First-principles data

Q: What does r2SCAN give for PrAuIn (P-62m)?
A: The volumetric mass density is 10.13 g/cm3, the E_hull (compound itself excluded from the hull) is -61 meV/atom and the DOS at E_F is 0.48 per eV per atom.

Task: estimate the r2SCAN result for La4Ir6O19 (I23).
Answer: volumetric mass density 8.98 g/cm3, atomisation energy per atom 5.78 eV atom⁻¹ and DOS at E_F 0.185 per eV per atom

Q: What does r2SCAN give for ZrNbO4 (C2/m)?
A: The volumetric mass density is 4.90 g/cm3, the E_hull (compound itself excluded from the hull) is 110 meV/atom and the atomisation energy per atom is 7.07 eV atom⁻¹.

Q: What does r2SCAN give for YCuSi (P63/mmc)?
A: The volumetric mass density is 5.37 g/cm3, the E_hull (compound itself excluded from the hull) is -66 meV/atom, the atomisation energy per atom is 4.96 eV atom⁻¹ and the DOS at E_F is 0.41 per eV per atom.

Q: What does r2SCAN give for SrCu2GeS4 (I-42m)?
A: The volumetric mass density is 4.23 g/cm3, the E_hull (compound itself excluded from the hull) is 48 meV/atom and the atomisation energy per atom is 4.04 eV atom⁻¹.
In experiments on SrCu2GeS4 (trigonal), the density is 4 g/cm³ (directly measured, not X-ray).

Task: estimate the r2SCAN result for FeCo4Ga3 (P4/mmm).
Answer: volumetric mass density 8.93 g/cm3, E_hull (compound itself excluded from the hull) 18 meV/atom, atomisation energy per atom 4.21 eV atom⁻¹ and DOS at E_F 0.25 per eV per atom

Q: What does r2SCAN give for KSbO3-type La3Ir3O11?
A: The volumetric mass density is 9.05 g/cm3, the E_hull (compound itself excluded from the hull) is -15 meV/atom, the atomisation energy per atom is 5.99 eV atom⁻¹ and the DOS at E_F is 0.12 per eV per atom.

Task: estimate the r2SCAN result for Sc2Tc (I4/mmm).
Answer: volumetric mass density 5.17 g/cm3, E_hull (compound itself excluded from the hull) 7 meV/atom, atomisation energy per atom 4.97 eV atom⁻¹ and DOS at E_F 1.00 per eV per atom

Task: estimate the rev-vdW-DF2 result for TiSn3O8 (Immm).
Answer: volumetric mass density 6.18 g/cm3 and E_hull (compound itself excluded from the hull) 27 meV/atom

Task: estimate the r2SCAN result for calcite-type GaBO3.
Answer: volumetric mass density 4.96 g/cm3, E_hull (compound itself excluded from the hull) -29 meV/atom and atomisation energy per atom 5.82 eV atom⁻¹

Task: estimate the r2SCAN result for Sc3AgN (Imma).
Answer: volumetric mass density 4.97 g/cm3, E_hull (compound itself excluded from the hull) -29 meV/atom, atomisation energy per atom 4.97 eV atom⁻¹ and DOS at E_F 0.84 per eV per atom

Q: What does r2SCAN give for Rb2Zn3O4 (C2/c)?
A: The volumetric mass density is 5.14 g/cm3, the E_hull (compound itself excluded from the hull) is -29 meV/atom and the atomisation energy per atom is 3.46 eV atom⁻¹.